Calculated properties

Sc4TeSe5 [C2] was studied in r²SCAN, where its hole conductivity effective mass (directional harmonic mean) equals 0.408 m₀ and its enthalpy of mixing ΔH_mix from the R3̄c end members Sc₂Te₃ and Sc₂Se₃ equals 16.45 meV/atom. Within r²SCAN, La substituting for Mo (site 1 of 2) in MoN [P63/mmc] (1 in 16) (remark: doubtful: it includes the strain energy of another functional's geometry) is found to have an energy of substitution of 0.8 eV. Within r2SCAN+SOC, tetragonal Ti₃Pd₄ [I4/mmm, No. 139] is found to have a density of electronic states g(E) within roughly 0.2 eV on either side of the Fermi level of 0.910 states/eV per atom. A neutral S vacancy (site 6 of 6) in Zn7S6Te [R3m] (42-atom cell, from the pure elements) was studied in BEEF-vdW (remark: doubtful: it includes the strain energy of another functional's geometry), where its formation energy equals 3.1 eV. Within r²SCAN, boron incorporated on the tellurium sublattice (B_Te) in NiAs-type scandium monotelluride (with 25% boron) is found to have a density of electronic states g(E) within roughly 0.4 eV on either side of the Fermi level of 0.753 states/eV per atom. Within PBEsol, a (112̄0) thin film of LaFe₂Si (roughly 8 angstroms thick, using the ordered phase's crystallographic axes, outermost iron atoms replaced by manganese) is found to have a WF of 3.7 eV. Within PBEsol+DMFT, tetragonal Fe₆Pt₃PdNi₂ [P4/mmm, No. 123] is found to have a maximum long-time d-shell magnetic moment in the paramagnetic phase of 2.573 μ_B and a maximum instantaneous local moment of a d shell of 2.792 μ_B. Within r²SCAN, a (100)-oriented surface of monoclinic Ti₂Te₃ [C2/m, No. 12] (18.0 Å slab) is found to have a mean nearest-neighbour (NN) spacing of 2.743 Å, a geometric slab thickness excluding atomic radii of 16.10 Å and a shortest interatomic contact of 2.643 Å. Gallium incorporated on the indium sublattice (Ga_In) (site 2 of 2) in rhombohedral In₂Al₃PAs₄ [R3m, No. 160] (1 in every 8 substituted) was studied in HSE06, where its calculated max. energy gap near E_F equals 1.476 eV and its calculated gap between the highest occupied and lowest unoccupied levels equals 1.476 eV. Within optPBE-vdW, a neutral germanium monovacancy (V_Ge) in tetragonal La₃In₄Ge [I4/mcm, No. 140] (32-atom supercell) is found to have a density of electronic states g(E) within roughly 0.4 eV on either side of the Fermi level of 0.678 states/eV per atom. Within r²SCAN, a (100)-oriented surface of tetragonal FrCuF₃ [I4/mcm, No. 140] (9.9 Å slab) is found to have a surface energy per unit area of 0.2 J/m^2. A (112̄0)-oriented surface of monoclinic BeZnS₂ [Cm, No. 8] (5.4 Å slab) was studied in HSEsol, where its electron affinity (EA) equals 3.6 eV. Pb substituting for Mg (4-fold site) in Mg2Ge [P31m] (1 in 18) was studied in r²SCAN, where its lattice parameter a equals 7.147 Å, its unit-cell parameter c equals 4.179 Å, its mean dopant–neighbour distance over the 4 closest atoms equals 2.893 Å and its volume change per atom equals 2.958 %. A (101̄1)-oriented surface of rhombohedral Ba₂N (dibarium nitride) [R3̄m, No. 166] (6.7 Å slab) was studied in SOGGA, where its density of electronic states g(E) within roughly 0.2 eV on either side of the Fermi level equals 0.548 states/eV per atom. Within HSE06, rhombohedral Mg₃InAlO₆ [R3m, No. 160] is found to have a calculated max. energy gap near E_F of 4.304 eV and a calculated gap between the highest occupied and lowest unoccupied levels of 4.304 eV. F substituting for O in OsOCl2 [Immm] (1 in 9) was studied in LDA (remark: doubtful: it includes the strain energy of another functional's geometry), where its energy of substitution equals 0.4 eV. hexagonal perovskite Ba₅Ta₄O₁₅ was studied in HSE06+BSE, where its binding energy E_b of the lowest-energy direct exciton equals 0.555 eV and its index of refraction n at a wavelength of 589 nm accounting for electron-hole attraction equals 2.218. Within r²SCAN, triclinic NbTa₄Mo [P1̄, No. 2] is found to have a density of electronic states g(E) within roughly 0.4 eV on either side of the Fermi level of 1.000 states/eV per atom. Fluorine incorporated on the oxygen sublattice (F_O) (next to 1 Rh) in trigonal Ba₃CaRh₂O₉ [P3̄m1, No. 164] (1 in every 18 substituted) was studied in HSE06 (remark: doubtful: the cell isn't fully relaxed), where its energy of substitution equals -3.1 eV. Within r²SCAN, molybdenum incorporated on the tungsten sublattice (Mo_W) (site 1 of 3) in monoclinic W₂N₃ (ditungsten trinitride) [Cm, No. 8] (1 in every 12 substituted) is found to have an energy of substitution of -0.1 eV. Within PBEsol, a (112̄0)-oriented surface of hexagonal TaFeGe [P6₃mc, No. 186] (8.1 Å slab) (remark: doubtful) is found to have a net magnetic moment μ of 0.3 μB/atom. Within PBEsol+DMFT, a neutral platinum-on-rhodium antisite (Pt_Rh) in cubic RhPtGe [F4̄3m, No. 216] (24-atom supercell) is found to have a maximum long-time d-shell magnetic moment in the paramagnetic phase of 0.051 μ_B and a maximum instantaneous local moment of a d shell of 1.173 μ_B. The neutral nickel self-interstitial (Niᵢ) in tetragonal NiCo₂Te₄ [I4₁/amd, No. 141] (28-atom cell, μ_i = μ_i(pure element)) was studied in r²SCAN, where its formation energy equals 0.4 eV. orthorhombic PrGeSi [Imma, No. 74] was studied in r²SCAN (remark: doubtful: it relaxed to a cell whose proportions differ from the given one's by over 8%), where its net magnetic moment μ equals 0.8 μB/atom. Antimony incorporated on the tin sublattice (Sb_Sn) in tetragonal SnSi₅C₆ [P4̄m2, No. 115] (1 in every 4 substituted) was studied in BLYP (remark: doubtful: it includes the strain energy of another functional's geometry), where its energy of substitution equals 1.7 eV. Within LDA, Mo substituting for Al in Sr2AlNbO6 [Fm-3m] (1 in 4) (remark: doubtful: it includes the strain energy of another functional's geometry) is found to have an energy of substitution of 4.7 eV. Within HSE06+D3(BJ), Pb substituting for Sb (3-fold site) in YSb4Te7 [P-3m1] (1 in 12) is found to have an energy of substitution of -1.5 eV. Within r²SCAN, lead incorporated on the aluminum sublattice (Pb_Al) in cubic RuFeAl₂ [Fm3̄m, No. 225] (1 in every 16 substituted) (remark: doubtful: two programs disagree under PBEsol) is found to have an energy of substitution of 2.5 eV. monoclinic Pb₈Se₃Te₅ [P2/m, No. 10] was studied in HSE12, where its E_onset (α = 10 μm⁻¹) equals 1.800 eV, its reflectance at 589 nm equals 55.61 %, its optical constant n at 589 nm equals 6.528, its Im(ñ) at 589 nm equals 1.470, its optical constant n at 193 nm equals 0.931 and its Im(ñ) at 193 nm equals 1.339. Within HSE06, a (110) thin film of W₂PtPd₃ (roughly 9 angstroms thick, using the ordered phase's crystallographic axes, outermost palladium atoms replaced by copper) is found to have a density of electronic states g(E) within roughly 0.2 eV on either side of the Fermi level of 0.352 states/eV per atom. tetragonal Mn₂CoGe [P4/mmm, No. 123] was studied in PBEsol+DMFT, where its maximum long-time d-shell magnetic moment in the paramagnetic phase equals 2.359 μ_B and its maximum instantaneous local moment of a d shell equals 2.857 μ_B. Within PBEsol, a (112̄0)-oriented surface of trigonal RbScGeCl₆ [P312, No. 149] (13.3 Å slab) is found to have an IP of 6.5 eV.